Computed values

formula & symmetry & theory & result \\
\hline
simple cubic Sb & - & PBE & mean density of states in a window of roughly ±0.4 eV centred on E$_{F}$ 0.534 states/eV per atom \\
FeMnPd & #42 & RPBE & mean density of states in a window of roughly ±0.4 eV centred on E$_{F}$ 1.281 states/eV per atom; maximum spin magnetic moment on a single atom 2.852 μ_B \\